First-principles data

1. lanthanum-doped zinc blende Ga₀.₇₅Sc₀.₂₅N, 4.17 at.% on the cation sublattice, stress-free, one quasi-random Ga34Sc12La2N48 cell: r²SCAN+rVV10 (remark: not checked against measurements) total energy relative to the wurtzite structure 65.2 meV per formula unit
2. rearranged form of bare monoclinic HfO2(001), after adsorbing 8.5 HF per nm², removal of one surface atom as H2O(g), 1.05 nm² cell: r²SCAN+rVV10 (remark: not checked against measurements; a rebuilt layer, which a real surface needn't reach; an upper bound) removal energy at the easiest site found, with any ligands taken from the surface 1.01 eV
3. the gas-phase dissociative ionization e⁻ + 2-C5F8 → CF3CFCCCF3 + F⁺ + 2 e⁻, parent molecule: octafluoro-2-pentyne: ωB97M-V//ωB97X-D3(BJ) thermodynamic energy threshold E_thr at 0 K 21.85 eV
4. OH/H-terminated Si(100)-(2×1) (one of each per dimer, all OH on the same side of the dimer row), reaction O-H* + MoO2Cl2 → O-MoOCl2(OH)*, 1.18 nm² cell: r²SCAN+rVV10 (remark: not checked against measurements) reaction energy from the separated reactants to the adsorbed products -0.91 eV
5. reaction Ir(EtCp)(cod)* → Ir(EtCp)* + cod* on Ir(111) precovered with 5.0 O per nm², 1.61 nm² cell, cod: 1,5-cyclooctadiene: optB88-vdW//rev-vdW-DF2 (remark: the same calculation in rev-vdW-DF2 missed its lab check on clean surfaces' barriers; the barrier may be too high, as the path starts above the reactants' lowest state; DFT didn't follow the whole path) activation energy from the adsorbed reactant 1.73 eV
6. tetragonal BaTiO3 in P4mm, Ge on Ti's site: DFT (r2SCAN) (remark: the perfect host is probably unstable at 0 K) germanium Bader net charge at a total defect charge of 0 2.46 e
7. intermediate in the aqueous cleavage of the B-O bond of B(OH)2-OPO(OH)2 (a cluster model of borophosphosilicate glass) by HF, 3 further explicit waters, etchant at 1 mol/L, associative path; at this point: adduct: B3LYP-D4/C-PCM distance between the central B and the leaving O 1.499 Å, B–F bond distance (new bond) 1.419 Å, angle θ between the newly formed bond and the bond to the leaving group (LG) 106 °
8. amorphous SiO2 with 4.1 OH per nm², reaction [C2H2N3]* + Hf(NMe2)4 → NMe2* + [C2H2N3]Hf(NMe2)3 (Hf(NMe2)4 = tetrakis(dimethylamido)hafnium) at a full inhibitor layer of 1,2,4-triazole (bound by triazole + OH* → C2H2N3* + H2O; 3.4 per nm²), 1.45 nm² cell: ωB97M-V//r²SCAN+rVV10 (remark: not checked against measurements; one patch of a glass that a learned potential made; the slab has a lower form) reaction energy from the separated reactants to the adsorbed products -1.90 eV, energy of the separated products relative to the separated reactants -0.77 eV